θ-aluminium oxide, aluminum-site gallium complexed with an interstitial hydrogen atom (Ga_Al–Hᵢ), defect charge -1, C1 point symmetry
functional: DFT-r2SCAN
mean separation of the defect's hydrogen atom from 2 neighbouring aluminum atoms: 1.611 Å
net integrated spin magnetization: 0 μ_B